First-principles data

gas-phase proton-transfer reaction InCl3 + N2H4 → In(NH2NH)Cl2 + HCl
functional: collision-limit rate theory on PW6B95-D3(BJ)//ωB97X-D3(BJ)
remark: the same calculation in ωB97M-V missed its lab check on rates; no saddle was found, and the real rate may be far lower; the pair may be trapped as a complex
decadic logarithm of an upper limit on the reaction rate constant in cm³ per molecule per second at 100 °C in the high-pressure limit: -22.7
decadic logarithm of an upper limit on the reaction rate constant in cm³ per molecule per second at 200 °C in the high-pressure limit: -19.8
decadic logarithm of an upper limit on the reaction rate constant in cm³ per molecule per second at 300 °C in the high-pressure limit: -18.0
decadic logarithm of an upper limit on the reaction rate constant in cm³ per molecule per second at 400 °C in the high-pressure limit: -16.6

gas-phase protolysis Cu(acac)2 + CH3OH → Cu(CH3O)(acac) + Hacac, Hacac: acetylacetone (enol), acac: acetylacetonate
functional: collision-limit rate theory on PBE0-D3(BJ)//ωB97X-D3(BJ)
remark: the same calculation in ωB97M-V missed its lab check on rates; no saddle was found, and the real rate may be far lower
decadic logarithm of an upper limit on the reaction rate constant in cm³ per molecule per second at 100 °C in the high-pressure limit: -20.9
decadic logarithm of an upper limit on the reaction rate constant in cm³ per molecule per second at 200 °C in the high-pressure limit: -18.0
decadic logarithm of an upper limit on the reaction rate constant in cm³ per molecule per second at 300 °C in the high-pressure limit: -16.1
decadic logarithm of an upper limit on the reaction rate constant in cm³ per molecule per second at 400 °C in the high-pressure limit: -14.7

exchange reaction TiI4(g) + Al(CH3)2Cl(g) → TiClI3(g) + Al(CH3)2I(g)
functional: collision-limit rate theory on r2SCAN-D4//ωB97X-D3(BJ)
remark: not checked against measurements; no saddle was found, and the real rate may be far lower
decadic logarithm of an upper limit on the reaction rate constant in cm³ per molecule per second at 100 °C in the high-pressure limit: -9.7
decadic logarithm of an upper limit on the reaction rate constant in cm³ per molecule per second at 200 °C in the high-pressure limit: -9.7
decadic logarithm of an upper limit on the reaction rate constant in cm³ per molecule per second at 300 °C in the high-pressure limit: -9.6
decadic logarithm of an upper limit on the reaction rate constant in cm³ per molecule per second at 400 °C in the high-pressure limit: -9.6

the gas-phase insertion ScCl3 + SiCl2 → Sc(SiCl3)Cl2
functional: collision-limit rate theory on PW6B95-D3(BJ)//ωB97X-D3(BJ)
remark: the same calculation in ωB97M-V missed its lab check on rates; no saddle was found, and the real rate may be far lower; may be far slower at low pressure
decadic logarithm of an upper limit on the reaction rate constant in cm³ per molecule per second at 100 °C in the high-pressure limit: -9.5
decadic logarithm of an upper limit on the reaction rate constant in cm³ per molecule per second at 200 °C in the high-pressure limit: -9.5
decadic logarithm of an upper limit on the reaction rate constant in cm³ per molecule per second at 300 °C in the high-pressure limit: -9.5
decadic logarithm of an upper limit on the reaction rate constant in cm³ per molecule per second at 400 °C in the high-pressure limit: -9.4